Calculated properties

r²SCAN gives an O atom (bonded to 3 Ga; 2.36 Å from the defect) at an O vacancy holding two H (charge +2; as one H on metal and a hydroxyl; the missing O was bonded to 2 In, 1 Ga and 1 Zn; nearest metals Zn at 2.0 Å, Ga at 2.1 Å, In at 2.5 Å, In at 2.9 Å and Ga at 3.2 Å) in amorphous InGaZnO_x (In/Ga/Zn molar ratio 1/2/1) (remark: not checked against measurements; a learned potential made the glass; without the cell's charged background, about 0.2 eV higher per unit of positive charge; with the core hole its sign may differ) an initial-state O 1s binding energy relative to the average for oxygen in the defect-free film of 0.77 eV and an initial-state ΔBE(O 1s) vs. the same atom without the defect of 0.10 eV. r²SCAN gives an O atom (bonded to 3 In and 1 Zn; 2.66 Å from the defect) at an O vacancy (charge +2; the missing O was bonded to 2 In and 1 Zn; nearest metals Zn at 2.1 Å, In at 2.2 Å, In at 2.3 Å, In at 3.3 Å and Zn at 3.5 Å) in amorphous InGaZnO_x (In/Ga/Zn molar ratio 2/1/3) (remark: not checked against measurements; a learned potential made the glass; without the cell's charged background, about 0.2 eV higher per unit of positive charge; with the core hole its sign may differ) an initial-state O 1s binding energy relative to the average for oxygen in the defect-free film of 0.57 eV and an initial-state ΔBE(O 1s) vs. the same atom without the defect of 0.56 eV. r²SCAN predicts that an O atom (neighbours Ga at 1.88 Å (which has 4 O), Ga at 1.88 Å (5 O), In at 2.07 Å (5 O); 3.93 Å from the defect) at an O vacancy (charge 0; the missing O was bonded to 2 In, 1 Ga and 1 Zn; nearest metals Zn at 1.5 Å, In at 1.9 Å, Ga at 2.1 Å, In at 3.0 Å and Ga at 3.6 Å) in amorphous InGaZnO4 (cooled at 3 K/ps) (remark: not checked against measurements; a learned potential made the glass; includes a lasting rearrangement of the glass; with the core hole its sign may differ) has an initial-state O 1s binding energy relative to the average for oxygen in the defect-free film of 0.08 eV and an initial-state ΔBE(O 1s) vs. the same atom without the defect of 0.31 eV. r²SCAN gives an O atom (bonded to 1 In and 3 Zn; 3.11 Å from the defect) at interstitial H (charge -1; as H on metal; nearest metals Zn at 1.6 Å, Zn at 1.7 Å, In at 2.7 Å, Zn at 2.7 Å and In at 2.8 Å) in amorphous indium zinc oxide with an atomic In:Zn ratio of 1:3 (remark: not checked against measurements; a learned potential made the glass; usually not the lowest form at this charge; without the cell's charged background, about 0.2 eV higher per unit of positive charge; with the core hole its sign may differ) an initial-state O 1s binding energy relative to the average for oxygen in the defect-free film of 0.20 eV and an initial-state ΔBE(O 1s) vs. the same atom without the defect of -0.24 eV. r²SCAN predicts that an O atom (bonded to 1 In and 2 Ga; 3.54 Å from the defect) at interstitial H (charge +1; as a hydroxyl; nearest metals Ga at 2.5 Å, Ga at 2.5 Å, Ga at 2.7 Å, Ga at 2.7 Å and Ga at 2.8 Å) in amorphous InGaZnO_x (In/Ga/Zn molar ratio 1/4/1) (remark: not checked against measurements; a learned potential made the glass; without the cell's charged background, about 0.2 eV higher per unit of positive charge; with the core hole its sign may differ) has an initial-state O 1s binding energy relative to the average for oxygen in the defect-free film of -0.08 eV and an initial-state ΔBE(O 1s) vs. the same atom without the defect of 0.25 eV. r²SCAN predicts that an O atom (bonded to 2 In, 1 Ga and 1 Zn; 3.95 Å from the defect) at interstitial H (charge -1; as a hydroxyl; nearest metals Zn at 2.3 Å, Zn at 2.3 Å, Zn at 2.5 Å, In at 2.7 Å and In at 3.1 Å) in amorphous InGaZnO_x (In/Ga/Zn molar ratio 4/2/3) (remark: not checked against measurements; a learned potential made the glass; it may ionize in a larger cell; metals trap two of the electrons, and in HSE06 such forms are almost never as stable as charge +1; without the cell's charged background, about 0.2 eV higher per unit of positive charge; with the core hole its sign may differ) has an initial-state O 1s binding energy relative to the average for oxygen in the defect-free film of -0.43 eV and an initial-state ΔBE(O 1s) vs. the same atom without the defect of -0.01 eV. r²SCAN gives an O atom (bonded to 1 In, 1 Ga and 2 Zn; 3.32 Å from the defect) at an O vacancy (charge +2; the missing O was bonded to 1 In, 1 Ga and 1 Zn; nearest metals In at 2.4 Å, Zn at 2.4 Å, Ga at 3.2 Å, Ga at 3.3 Å and In at 3.4 Å) in amorphous InGaZnO_x (In/Ga/Zn molar ratio 1/3/2) (remark: not checked against measurements; a learned potential made the glass; includes a lasting rearrangement of the glass; without the cell's charged background, about 0.2 eV higher per unit of positive charge; with the core hole its sign may differ) an initial-state O 1s binding energy relative to the average for oxygen in the defect-free film of 0.37 eV and an initial-state ΔBE(O 1s) vs. the same atom without the defect of 0.30 eV. r²SCAN gives an O atom (bonded to 2 Ga; to 1 In and 2 Ga without the defect; 1.80 Å from the defect) at interstitial H (charge -1; as a hydroxyl; nearest metals Ga at 2.5 Å, In at 2.7 Å, Ga at 2.8 Å, In at 3.1 Å and Ga at 3.3 Å) in amorphous indium gallium oxide with an atomic In:Ga ratio of 1:1 (remark: not checked against measurements; a learned potential made the glass; it may ionize in a larger cell; metals trap two of the electrons, and in HSE06 such forms are almost never as stable as charge +1; includes a lasting rearrangement of the glass; without the cell's charged background, about 0.2 eV higher per unit of positive charge; with the core hole its sign may differ) an initial-state O 1s binding energy relative to the average for oxygen in the defect-free film of -0.26 eV and an initial-state ΔBE(O 1s) vs. the same atom without the defect of 0.10 eV. r²SCAN predicts that an O atom (bonded to 2 In and 2 Ga; 2.61 Å from the defect) at interstitial H (charge -1; as a hydroxyl; nearest metals Zn at 2.3 Å, Ga at 2.5 Å, In at 2.7 Å, In at 2.7 Å and In at 2.7 Å) in amorphous In-Ga-Zn oxide (In:Ga:Zn = 3:2:1) (remark: not checked against measurements; a learned potential made the glass; it may ionize in a larger cell; metals trap two of the electrons, and in HSE06 such forms are almost never as stable as charge +1; includes a lasting rearrangement of the glass; without the cell's charged background, about 0.2 eV higher per unit of positive charge; with the core hole its sign may differ) has an initial-state O 1s binding energy relative to the average for oxygen in the defect-free film of 0.01 eV and an initial-state ΔBE(O 1s) vs. the same atom without the defect of -0.18 eV. r²SCAN gives an O atom (bonded to 2 In and 2 Ga; 3.89 Å from the defect) at interstitial H (charge +1; as a hydroxyl; nearest metals In at 2.6 Å, Ga at 2.6 Å, In at 2.7 Å, Ga at 2.8 Å and In at 2.8 Å) in amorphous InGaZnO_x (In/Ga/Zn molar ratio 2/1/1) (remark: not checked against measurements; a learned potential made the glass; without the cell's charged background, about 0.2 eV higher per unit of positive charge; with the core hole its sign may differ) an initial-state O 1s binding energy relative to the average for oxygen in the defect-free film of 0.40 eV and an initial-state ΔBE(O 1s) vs. the same atom without the defect of 0.12 eV. r²SCAN gives an O atom (bonded to 1 In, 2 Ga and 1 Zn; 3.35 Å from the defect) at interstitial H (charge +1; as a hydroxyl; nearest metals In at 2.6 Å, Ga at 2.6 Å, In at 2.7 Å, Ga at 2.7 Å and Ga at 3.0 Å) in amorphous InGaZnO_x (In/Ga/Zn molar ratio 2/2/1) (remark: not checked against measurements; a learned potential made the glass; without the cell's charged background, about 0.2 eV higher per unit of positive charge; with the core hole its sign may differ) an initial-state O 1s binding energy relative to the average for oxygen in the defect-free film of 0.46 eV and an initial-state ΔBE(O 1s) vs. the same atom without the defect of 0.38 eV. r²SCAN gives an O atom (bonded to 1 Ga and 2 Zn; 2.90 Å from the defect) at interstitial H (charge -1; as H on metal; nearest metals In at 2.0 Å, In at 2.1 Å, In at 2.3 Å, Zn at 2.8 Å and Ga at 3.4 Å) in amorphous InGaZnO_x (In/Ga/Zn molar ratio 5/1/3) (remark: not checked against measurements; a learned potential made the glass; usually not the lowest form at this charge; without the cell's charged background, about 0.2 eV higher per unit of positive charge; with the core hole its sign may differ) an initial-state O 1s binding energy relative to the average for oxygen in the defect-free film of -0.20 eV and an initial-state ΔBE(O 1s) vs. the same atom without the defect of 0.02 eV. r²SCAN predicts that an O atom (bonded to 1 In, 1 Ga and 2 Zn; 3.93 Å from the defect) at interstitial H (charge +1; as a hydroxyl; nearest metals Zn at 2.5 Å, Zn at 2.6 Å, Zn at 2.6 Å, Zn at 2.9 Å and Zn at 3.0 Å) in amorphous In-Ga-Zn oxide (In:Ga:Zn = 1:1:2) (remark: not checked against measurements; a learned potential made the glass; includes a lasting rearrangement of the glass; without the cell's charged background, about 0.2 eV higher per unit of positive charge; with the core hole its sign may differ) has an initial-state O 1s binding energy relative to the average for oxygen in the defect-free film of 0.49 eV and an initial-state ΔBE(O 1s) vs. the same atom without the defect of 0.14 eV. r²SCAN gives an O atom (neighbours Ga at 1.82 Å (which has 4 O), Zn at 1.88 Å (4 O), In at 2.13 Å (6 O)) in amorphous InGaZnO_x (In/Ga/Zn molar ratio 2/1/2) (pristine structure from quench run 2) (remark: not checked against measurements; a learned potential made the glass) an initial-state O 1s binding energy relative to the average for oxygen in the defect-free film of 0.09 eV. r²SCAN predicts that an O atom (bonded to 3 Ga; 2.58 Å from the defect) at an O vacancy holding one H (charge -1; as H on metal; the missing O was bonded to 4 Ga; nearest metals Ga at 1.9 Å, Ga at 2.1 Å, Ga at 2.2 Å, Ga at 2.3 Å and Ga at 3.2 Å) in glassy Ga2O3 (remark: not checked against measurements; a learned potential made the glass; metals trap two of the electrons, and in HSE06 such forms are almost never as stable as charge +1; without the cell's charged background, about 0.2 eV higher per unit of positive charge; with the core hole its sign may differ) has an initial-state O 1s binding energy relative to the average for oxygen in the defect-free film of 0.09 eV and an initial-state ΔBE(O 1s) vs. the same atom without the defect of -0.33 eV. r²SCAN predicts that an O atom (bonded to 2 In and 2 Zn; 3.74 Å from the defect) at an O vacancy holding one H (charge +1; as H on metal; the missing O was bonded to 2 In, 1 Ga and 1 Zn; nearest metals In at 2.1 Å, Zn at 2.2 Å, In at 2.2 Å, Ga at 2.4 Å and In at 3.6 Å) in amorphous InGaZnO_x (In/Ga/Zn molar ratio 10/1/1) (remark: not checked against measurements; a learned potential made the glass; without the cell's charged background, about 0.2 eV higher per unit of positive charge; with the core hole its sign may differ) has an initial-state O 1s binding energy relative to the average for oxygen in the defect-free film of -0.51 eV and an initial-state ΔBE(O 1s) vs. the same atom without the defect of 0.03 eV.